Computed values

HSE06-D3(BJ) on r2SCAN+rVV10 geometries gives an antiparallel CdCl2/GaSe heterobilayer with AbbA AcB stacking (CdCl2 on top) (registry given bottom first, anions in caps, strained to a shared lattice constant a) (remark: not checked against measurements; sensitive to the layer spacing, which this method didn't relax) an energy difference from the AbbA BaC stacking order of 80.34 meV per unit cell.

ωB97M-V/C-PCM//B3LYP-D4 gives the oxidation by aqueous H2O2 plus HCl of the Si-Si back bond of Si(OH)F-Si on an edge of an H-capped Si10 cluster ((100) model) (3 additional explicit water molecules, 1 M preassociated etchant, stepwise oxidation) (remark: this method missed its lab check; in ωB97M-V/SMD it lies below a neighboring minimum, so is no barrier from that side) a G_rel of the 1st TS (Si–O formation with 2-fold H transfer, 25 °C, separated reactants as reference) of 50.9 kJ/mol.

PBEsol on HSE06 geometries predicts that Hg incorporated on the Ga sublattice in wurtzite gallium(III) nitride (P63mc, no. 186) (charge 0, spin 1/2, about Cs symmetry, nucleus: Ga with 4 N at 1.94 to 1.95 Å, 1.95 Å from the atom with the most spin) has a ⁶⁹Ga nuclear quadrupole coupling eQV_zz/h of 8.91 MHz and an integrated spin magnetization in the atom's Voronoi volume of 0.000 electrons.

r2SCAN+rVV10 gives one Ar atom in MgSiO3 glass (most stable location in one simulation box, center-to-nearest-atom distance in undisturbed glass: 2.3 Å, shortest contact: Ar···O 2.86 Å) (remark: not checked against measurements; a learned potential made the glass; bonds of the glass change) a dissolution energy (referenced to the free gas, negative if favorable) of 0.18 eV and a ZPE correction to the solution energy of 0.02 eV.

hybrid DFT (HSE06) predicts that Re on Ti's site in rutile TiO2 (P42/mnm) (net spin 3 μB at charge 0 and 4 μB at charge -1) (remark: the spin is unsure; depends on the cell's size; the host also self-traps holes; such values missed their lab check) has a PL band width W(0 K) for hole capture by the -1 state of 0.53 eV.

hybrid DFT (HSE06) gives the Y-H pair (Y(Hf)–H(i)) in hafnon (hafnium orthosilicate) (charge +1, spin 1/2, about C1 symmetry, nucleus: O with 1 Si at 1.68 Å, 1 Hf at 2.18 Å and 1 Y at 2.63 Å, with the most spin) a local p-channel spin population (PAW-sphere projection) of 0.490 electrons.

hybrid DFT (HSE06) gives the Ti-N pair (Ti(Hf)–N(i)) in monoclinic hafnium dioxide (charge 0, spin 1/2, about C1 symmetry, nucleus: O with 1 Ti at 1.94 Å and 2 Hf at 2.05 to 2.11 Å, 2.94 Å from the atom with the most spin) (remark: this charge is never the stable one) a ¹⁷O isotropic hyperfine coupling constant of -5.58 MHz, an anisotropic part b of the ¹⁷O hyperfine interaction (A∥ = a_iso + 2b) of -2.89 MHz, an integrated spin magnetization in the atom's Voronoi volume of 0.014 electrons, a s contribution to the site's PAW-sphere spin magnetisation of 0.001 electrons and a local p-channel spin population (PAW-sphere projection) of 0.013 electrons.

ωB97X-D3(BJ) gives the gas-phase protolysis Ta(CH3)3Cl2 + CH3SH → Ta(CH3S)(CH3)3Cl + HCl a ΔS_rxn at 298 K and 1 bar of -14.7 J/(mol K) and a vibrational zero-point term in ΔrH of -3.4 kJ/mol.

PBEsol on HSE06 geometries gives the Ge-vacancy pair (Ge(Zr)–V(O)) in monoclinic zirconium oxide (P21/c, no. 14) (charge +1, spin 1/2, on the O site with 3 Zr at a mean 2.09 Å, about C1 symmetry, nucleus: O with 1 Ge at 1.87 Å and 3 Zr at 2.19 to 2.34 Å, 1.87 Å from the atom with the most spin) (remark: this charge is never the stable one) a ¹⁷O isotropic hyperfine coupling constant of -12.4 MHz, an anisotropic part b of the ¹⁷O hyperfine interaction (A∥ = a_iso + 2b) of -4.12 MHz, a nuclear quadrupole coupling constant of ¹⁷O of -3.85 MHz and an integrated spin magnetization in the atom's Voronoi volume of 0.026 electrons.

HSE06 ΔSCF on r2SCAN geometries predicts that an O atom (of a hydroxyl; neighbours Ga at 2.08 Å (which has 6 O), In at 2.11 Å (5 O), In at 2.46 Å (5 O); H at 0.969 Å; 0.97 Å from the defect) at interstitial H (charge -1; as a hydroxyl; nearest metals In at 2.4 Å, Ga at 2.5 Å, Ga at 2.7 Å, In at 2.8 Å and In at 2.8 Å) in a-In–Ga–Zn–O with cation ratio In:Ga:Zn = 1:4:1 (remark: a learned potential made the glass; metals trap two of the electrons, and in HSE06 such forms are almost never as stable as charge +1; includes a lasting rearrangement of the glass; without the cell's charged background, about 0.2 eV higher per unit of positive charge) has a ΔBE(O 1s) relative to the O mean in the defect-free film of 0.90 eV.

harmonic transition-state theory on RPBE//rev-vdW-DF2 predicts that the reaction NiCp(NO)* → Ni(NO)* + (Cp)* on Si-terminated NiSi2(111) precovered with 7.8 Cl per nm² (1.15 nm² cell) (remark: an adsorbed state may be short-lived; the surface itself rearranges; the layer rearranges into a higher form than its reference, and a lower one may exist; only an estimate, as no saddle converged; may be too fast, as any rise to the separated fragments isn't counted; the reactant is unbound in this method, so this means little) has a log10(kf/s⁻¹) at 200 °C of -21.9, a log10(kf/s⁻¹) at 300 °C of -16.4 and a log10(kf/s⁻¹) at 400 °C of -12.5.

optB88-vdW//rev-vdW-DF2 gives SiCl4 on Si-terminated tetragonal WSi2(112) with 4.8 preadsorbed Cl atoms per nm² (periodic surface cell of 1.24 square nanometres) (remark: the same calculation in rev-vdW-DF2 missed its lab check on clean surfaces) a ΔE_ads (negative for stable adsorption) of -0.37 eV and an adsorption energy relative to that on the clean surface (positive = destabilized) of 0.15 eV.